Computed values

Within optB86b-vdW, Pd$_{3}$Se$_{4}$Cl$_{2}$ (C2/m) is found to have a formation energy from the elements of -0.40 eV atom⁻¹. CeTiB$_{4}$ (P6/mmm) was studied in r2SCAN, where its formation energy from the elements equals -0.83 eV atom⁻¹. Within r2SCAN+U, Li$_{2}$MgMn$_{3}$O$_{8}$ (R$\bar{3}$m) is found to have a formation energy from the elements of -2.21 eV atom⁻¹. Within r2SCAN+rVV10, SbAsTe$_{4}$ (P2$_{1}$) is found to have a formation energy from the elements of -0.01 eV atom⁻¹. cobaltic oxide (R$\bar{3}$c) was studied in r2SCAN, where its formation energy from the elements equals -1.32 eV atom⁻¹. Rh$_{3}$IrBiSb$_{3}$ (Pm) was studied in r2SCAN, where its formation energy from the elements equals -0.35 eV atom⁻¹. MoPt2Zn (P4/mmm) (no spin) was studied in r2SCAN, where its formation energy from the elements equals -0.45 eV atom⁻¹. Within r2SCAN+rVV10, monoclinic Li2ZnGeS4 (Pc, no. 7) is found to have a formation energy from the elements of -1.04 eV atom⁻¹. CsAgCl$_{2}$ (C2/c) was studied in r2SCAN, where its formation energy from the elements equals -1.45 eV atom⁻¹. Li$_{2}$Ca$_{3}$Zn$_{2}$As$_{4}$ (P$\bar{3}$m1) was studied in r2SCAN+rVV10, where its formation energy from the elements equals -1.01 eV atom⁻¹. Li$_{7}$Mn$_{4}$N$_{8}$ (P3m1) was studied in r2SCAN, where its formation energy from the elements equals -0.57 eV atom⁻¹. AgAlSiTe$_{4}$ (I$\bar{4}$) was studied in r2SCAN, where its formation energy from the elements equals -0.25 eV atom⁻¹. Within r2SCAN+rVV10, Eu$_{3}$Be$_{3}$AsP$_{2}$ (P$\bar{6}$2m) is found to have a formation energy from the elements of -0.96 eV atom⁻¹. Within r2SCAN+rVV10, K$_{3}$AgAu$_{2}$Bi$_{2}$ (C2/m) is found to have a formation energy from the elements of -0.32 eV atom⁻¹. LiCrGeO$_{4}$ (P4$_{1}$22) was studied in r2SCAN+U, where its formation energy from the elements equals -2.25 eV atom⁻¹. Within PBE, ThRh$_{2}$Zn$_{2}$ (I4/mmm) is found to have a formation energy from the elements of -0.55 eV atom⁻¹. Within PBE, Cs2AuI (R-3m) is found to have a formation energy from the elements of -0.94 eV atom⁻¹. Within r2SCAN, Mn$_{4}$Ni$_{4}$SnAs$_{3}$ (I$\bar{4}$2m) is found to have a formation energy from the elements of -0.35 eV atom⁻¹. Experimentally, FeMoO4 (phase not stated) has a formation enthalpy of -255.3 kcal/mol (298 K). iron(II) molybdate (P$\bar{1}$) was studied in r2SCAN+U, where its formation energy from the elements equals -1.82 eV atom⁻¹. Within r2SCAN+U, NaV$_{4}$O$_{10}$ (Pna2$_{1}$) is found to have a formation energy from the elements of -2.34 eV atom⁻¹. Within r2SCAN, La$_{2}$Cd$_{9}$Bi$_{9}$ (Cm) is found to have a formation energy from the elements of -0.19 eV atom⁻¹. Within r2SCAN+U, Sr$_{2}$Co$_{3}$O$_{8}$ (P$\bar{1}$) is found to have a formation energy from the elements of -1.68 eV atom⁻¹. VOsSi (Pnma) (no spin) was studied in r2SCAN, where its formation energy from the elements equals -0.41 eV atom⁻¹. DyPdIn (P-62m) was studied in PBE, where its formation energy from the elements equals -0.82 eV atom⁻¹.